Simulation summary

Formula, System, Method, Remark, Energy of the transition state relative to the neutral dangling bond alone and HCl in the gas [eV]
"near-interface Si dangling bond (back bonds: 2 Si, 1 O) in HfO₂ on Si(001)", "0.4 Å into the Si from interface 1, the upper (001) face of Si against HfO2, total charge 0, reaction: Si• + HCl → Si-Cl + H", r²SCAN+rVV10, "one path at one site in one model; the released atom ends up bonded, not free; a doubtful saddle; no saddle lies above both ends; more than one step, with one saddle converged; r2SCAN's zero-point terms may not suit the hybrids; not checked against measurements", 0.67